When substitutional N at the O site in low-density amorphous InGaZnO₄ (ρ = 5.24 g/cm³) (O site originally coordinated by two Zn at 1.86 and 1.89 Å and one In at 2.05 Å) is calculated with HSE06 (remark: a learned potential made the glass; not checked against measurements, and a related check on crystals missed; the RPA puts such levels lower in energy; one site in one model), the transition level below conduction band (+1/-1) is 1.00 eV.